| Formula | Space group | Case | Functional | Remark | Result |
|---|---|---|---|---|---|
| 3C-silicon carbide | F-43m | Ca at the Si position, charge state +1, 3 unpaired electrons, free-carrier scattering neglected, defect concentration 1 × 10²⁰ cm⁻³ | HSE06 (partly with r2SCAN force constants) + T-matrix and Boltzmann transport | the same calculation in r2SCAN missed its lab check on dopants that give free carriers; the defect's scattering is probably a little low; leaves out scattering by the defect's spin or reorientation; from a small supercell, whose images affect the defect strongly | mean phonon-defect scattering rate (2 THz) 87 ns⁻¹; mean phonon-defect scattering rate (3 THz) 28 ns⁻¹; mean phonon-defect scattering rate (4 THz) 140 ns⁻¹; mean phonon-defect scattering rate (6 THz) 53 ns⁻¹; mean phonon-defect scattering rate (8 THz) 91 ns⁻¹; mean phonon-defect scattering rate (12 THz) 140 ns⁻¹ |
| monoclinic HfO2 | P21/c | Si on Hf's site next to interstitial N, charge +1, C1 symmetry | RPBE at r2SCAN's lattice | - | bond length N-O (the shortest at the defect) 1.420 Å; mean distance from Si to 3 O neighbours (for the defect's Si) 1.646 Å |
| gas-phase dissociative electron attachment e⁻ + BCl2(OiPr) → BCl(OiPr)⁻ (as loosely held pieces) + Cl | - | - | B2GP-PLYP-D3(BJ)//ωB97X-D3(BJ) | not checked against measurements | thermochemical threshold energy at 0 K 3.98 eV |
| the reaction AlH(CH3)2* + RhF6* → AlH(CH3)2F* + RhF5* on Al/Rh-terminated RhAl(110) | - | - | harmonic transition-state theory on r2SCAN+rVV10//rev-vdW-DF2 | the same calculation in rev-vdW-DF2 missed its lab check on barriers; a pose with a barely broken bond is lower; only an estimate, as no saddle converged | log10 of the backward rate constant in s⁻¹ (300 °C, per site at unit coverages) -23.1 |
| isolated Cu adatom on Cu(111) | - | unreacted on the surface | RPBE | the same calculation in r2SCAN+rVV10 missed its lab check | binding energy against the free atom (positive if bound) 2.34 eV |
| amorphous Al$_2$O$_3$ layer between (001)-oriented TiN electrodes with an additional 5.2 oxygen atoms per square nanometre | - | interstitial H (2.5 Å into the amorphous Al2O3 from the electrode's outer plane; nearest its centre are H at 0.0 Å, O at 1.0 Å and O at 1.5 Å) in a stack | PBEsol on r2SCAN geometries | atoms' shifts narrowly missed their lab check; one small model of the interface; the stack has a lower, rebuilt form | initial-state Ti 2p binding-energy shift caused by the defect (one atom 2.6 Å from the defect's centre) 0.41 eV; initial-state O 1s binding-energy shift caused by the defect (one atom 2.6 Å from the defect's centre) 0.03 eV; initial-state O 1s binding-energy shift caused by the defect (one atom 2.7 Å from the defect's centre) 0.18 eV; initial-state O 1s binding-energy shift caused by the defect (one atom 2.8 Å from the defect's centre) 0.38 eV; initial-state N 1s binding-energy shift caused by the defect (one atom 2.8 Å from the defect's centre) 0.12 eV; initial-state Al 2p binding-energy shift caused by the defect (one atom 2.9 Å from the defect's centre) 0.20 eV |
| amorphous In-Zn mixed oxide with a molar In-to-Zn ratio of 1:2 | - | Zn atom (bonded to 4 O; 3.48 Å from the defect) at interstitial H (charge -1; as a hydroxyl; nearest metals Zn at 2.3 Å, Zn at 2.6 Å, Zn at 2.6 Å, Zn at 2.6 Å and Zn at 2.7 Å) | HSE06 on r2SCAN geometries | such values missed their lab check; a learned potential made the glass; it may ionize in a larger cell; metals trap two of the electrons, and in HSE06 such forms are almost never as stable as charge +1 | quadrupole coupling C_Q of ⁶⁷Zn -7.8 MHz |
| gaseous CuI2 | - | name: copper diiodide | ωB97M-V//ωB97X-D3(BJ) | not checked against measurements; the double hybrid and the other functionals disagree; includes a large, rough spin-orbit shift; a ground state's spin is unsure | adiabatic ionization energy 8.66 eV |
| hydroxylated monoclinic ZrO2(-111), with 4.5 bridging OH per nm² | - | reaction O-H* + MoCl5 → O-MoCl4* + HCl at a full inhibitor layer of trimethoxy(propyl)silane (bound by Si(nPr)(OMe)3 + H* → SiC5H13O2* + CH4O; 2.3 per nm²), 1.33 nm² cell | optB88-vdW//r2SCAN+rVV10 | not checked against measurements; a product has no bond to the surface, and might desorb; a surface atom is drawn up, over an unknown barrier; other bonds change too | reaction energy (from the separated reactants to the adsorbed products) -0.80 eV; reaction energy (from the separated reactants to the separated products) -0.10 eV |
| the gas-phase reaction SiCl3(CH2CH2CH3) + Si(OH)(OSiH3)3 → Si(OSiH3)3(OSiCl2(CH2CH2CH3)) + HCl | - | second reactant: a molecular model of a lone silanol; surface modeled: silica | transition-state theory with Eckart tunneling on r2SCAN-D4//ωB97X-D3(BJ) | not checked against measurements; part of the path wasn't followed, so the barrier may be higher | log10 of the rate constant in cm³ molecule⁻¹ s⁻¹ (100 °C, high-pressure limit) -25.4; log10 of the rate constant in cm³ molecule⁻¹ s⁻¹ (200 °C, high-pressure limit) -23.8; log10 of the rate constant in cm³ molecule⁻¹ s⁻¹ (300 °C, high-pressure limit) -22.8; log10 of the rate constant in cm³ molecule⁻¹ s⁻¹ (400 °C, high-pressure limit) -22.0 |
| isolated neutral S–Ru diatomic system | - | lowest state found, referenced to the free atoms | scalar-relativistic Hartree-Fock | not checked against measurements | interaction energy (0.6 Å apart) 744.8 eV; interaction energy (0.7 Å apart) 454.1 eV; interaction energy (0.8 Å apart) 283.0 eV; interaction energy (0.9 Å apart) 173.8 eV; interaction energy (1 Å apart) 106.1 eV; interaction energy (1.1 Å apart) 65.77 eV |
| AlH(CH$_3$)$_2$F* + TiF$_3$* ⟶ Ti(CH$_3$)F$_3$* + AlH(CH$_3$)F* step at the Al-terminated γ-TiAl (110) slab | - | - | harmonic transition-state theory on RPBE//rev-vdW-DF2 | may include the slab's own magnetism; the barrier may be too low, as DFT didn't follow the whole path | log10 of the forward rate constant in s⁻¹ (200 °C, per site at unit coverages) 1.3; log10 of the forward rate constant in s⁻¹ (300 °C, per site at unit coverages) 2.9; log10 of the forward rate constant in s⁻¹ (400 °C, per site at unit coverages) 4.1 |